First-principles data

| Formula | Symmetry | Case | Method | Remark | Result |
|---|---|---|---|---|---|
| orthorhombic IrSi | Pnma, #62 | unsupported (001) film with a thickness of 1.26 nm, made, 16 atomic layers, both faces Si-terminated and cut 0.89 Å above the next Ir layer, 300 K, current along [010] | PBEsol on rescaled r²SCAN geometries | not checked against measurements | ballistic conductance per unit width G/W 11.3 G₀/nm; area-normalized ballistic conductance 0.700 ×10¹⁵ S/m²; ballistic conductance per area normalized to the bulk value 1.01; σ/σ_bulk in the constant relaxation time approximation with τ = τ_bulk 0.822 |
| gaseous SiH3(NHtBu) | - | name: (tert-butylamino)silane | G0W0@ωB97X-D3(BJ)//ωB97X-D3(BJ) | - | vertical ionization energy from occupied level 7 (counted from the HOMO, degenerate levels as one) 13.6 eV; vertical ionization energy from occupied level 8 (counted from the HOMO, degenerate levels as one) 14.1 eV; vertical ionization energy from occupied level 9 (counted from the HOMO, degenerate levels as one) 14.5 eV; vertical ionization energy from occupied level 10 (counted from the HOMO, degenerate levels as one) 15.5 eV; vertical ionization energy from occupied level 11 (counted from the HOMO, degenerate levels as one) 16.2 eV; vertical ionization energy from occupied level 12 (counted from the HOMO, degenerate levels as one) 17.8 eV |